compound, space group, method, cell volume per atom [Å^3/atom]
ordered Hg₀.₅Zn₀.₅Te₀.₇₅S₀.₂₅, C2, r²SCAN+rVV10, 28.7